Relaxed structures from a DFT study of the reaction TiCl4 → TiCl3* + Cl* (dissociative adsorption) on bare anatase TiO2(101)

They can include metastable forms, forms that only their symmetry keeps from distorting, and reference structures, such as a clean host or a free molecule. Many lattices were held, and may come from another functional. Learned potentials proposed many of the starting structures, and made any amorphous part.

A slab (4 Cl, 96 O and 49 Ti atoms), relaxed in r2SCAN+rVV10 with the first 36 atoms held:
149
Lattice="11.3252 0 0 0 10.2475 0 0 0 30" pbc="T T F"
O 3.773 1.525 6
O 7.548 1.525 6
O 11.323 1.525 6
O 1.885 6.649 6
O 5.661 6.649 6
O 9.436 6.649 6
O 1.886 3.627 6.66
O 5.661 3.627 6.66
O 9.436 3.627 6.66
O 3.773 8.751 6.66
O 7.548 8.751 6.66
O 11.323 8.751 6.66
Ti 3.774 3.12 6.878
Ti 7.549 3.12 6.878
Ti 11.324 3.12 6.878
Ti 1.886 8.243 6.878
Ti 5.661 8.243 6.878
Ti 9.436 8.243 6.878
Ti 3.773 0.345 7.408
Ti 7.548 0.345 7.408
Ti 11.323 0.345 7.408
O 3.773 5.083 7.402
O 7.548 5.083 7.402
O 11.323 5.083 7.402
Ti 1.885 5.469 7.408
Ti 5.66 5.469 7.408
Ti 9.435 5.469 7.408
O 1.886 10.207 7.402
O 5.661 10.207 7.402
O 9.436 10.207 7.402
O 3.773 2.171 8.378
O 7.549 2.171 8.378
O 11.324 2.171 8.378
O 1.886 7.295 8.378
O 5.661 7.295 8.378
O 9.436 7.295 8.378
O 5.661 5.043 9.449
O 9.436 5.043 9.449
O 1.887 5.042 9.46
O 3.773 10.161 9.457
O 7.549 10.163 9.453
O 11.324 10.161 9.457
Ti 0 1.665 10.309
Ti 3.773 1.666 10.31
Ti 7.549 1.672 10.32
Ti 1.887 6.781 10.315
Ti 5.663 6.798 10.319
Ti 9.436 6.797 10.319
O 1.886 2.068 10.377
O 5.659 2.069 10.37
O 9.439 2.068 10.371
O -0.001 7.195 10.369
O 3.774 7.196 10.37
O 7.549 7.199 10.369
O 0 3.565 10.938
O 3.773 3.564 10.939
O 7.549 3.566 10.937
O 1.886 8.688 10.946
Ti 1.886 3.942 11.023
Ti 5.659 3.95 10.988
Ti 9.44 3.95 10.988
O 5.66 8.688 10.956
O 9.437 8.688 10.956
Ti 0.002 9.061 11.01
Ti 3.768 9.062 11.01
Ti 7.547 9.078 10.997
O 0.004 0.61 11.844
O 3.77 0.611 11.844
O 7.549 0.617 11.841
O 5.659 5.74 11.84
O 9.44 5.74 11.839
O 1.885 5.746 11.852
O 1.886 3.543 12.972
O 5.656 3.546 12.952
O 9.441 3.546 12.952
O 0.017 8.652 12.986
O 3.756 8.651 12.987
O 7.549 8.673 12.969
Ti 3.772 0.208 13.774
Ti 7.547 0.213 13.812
Ti 11.323 0.209 13.773
O 5.661 0.597 13.847
O 9.437 0.598 13.847
Ti 1.887 5.325 13.806
Ti 5.67 5.337 13.802
Ti 9.432 5.336 13.802
O 1.886 0.581 13.881
O 0.001 5.732 13.875
O 3.772 5.732 13.875
O 7.549 5.717 13.86
O 3.774 2.084 14.434
O 7.548 2.094 14.411
O 11.323 2.084 14.434
O 5.67 7.21 14.428
O 9.429 7.211 14.427
Ti 1.884 2.464 14.545
Ti 5.656 2.488 14.475
Ti 9.437 2.486 14.475
O 1.887 7.199 14.544
Ti 3.78 7.585 14.55
Ti 7.549 7.622 14.498
Ti 11.317 7.587 14.55
O 5.657 4.249 15.335
O 9.44 4.249 15.335
O 1.885 4.254 15.333
O 3.815 9.396 15.344
O 11.282 9.396 15.344
O 7.549 9.385 15.362
O 5.697 2.017 16.422
O 9.402 2.017 16.421
O 7.55 7.149 16.441
O 1.884 2.055 16.469
O 3.912 7.206 16.515
O 11.185 7.207 16.515
O 1.886 9.521 17.168
Ti 1.886 3.841 17.332
Ti 0.036 9.064 17.267
Ti 3.738 9.063 17.267
Ti 5.688 3.843 17.368
Ti 9.411 3.842 17.369
O 7.549 4.232 17.353
O 3.788 4.284 17.364
O 11.309 4.284 17.364
Ti 7.549 8.969 17.413
O 5.647 9.341 17.456
O 9.449 9.342 17.454
Ti 5.671 1.079 17.933
Ti 9.426 1.078 17.932
O 1.886 5.764 17.879
Ti 7.549 6.204 17.942
Ti 3.791 6.111 18.01
Ti 11.305 6.112 18.01
O 3.797 0.624 18.065
O 11.299 0.623 18.067
Ti 1.886 1.097 18.101
O 5.685 5.695 18.133
O 9.413 5.696 18.133
O 7.549 0.563 18.155
O 5.667 2.691 18.786
O 9.43 2.69 18.785
O 1.887 2.771 18.809
O 7.549 7.794 18.819
O 0.459 7.943 18.8
O 3.315 7.944 18.8
Ti 1.886 7.644 20.025
Cl 1.885 10.118 20.274
Cl 0.257 5.717 20.372
Cl 3.513 5.718 20.372
Cl 1.886 7.792 22.24
